Calculated properties

Compound; Symmetry; Functional; Largest shear piezoelectric strain constant [pC/N]
K3InF6; R-3; a symmetry test for piezoelectricity; 0.0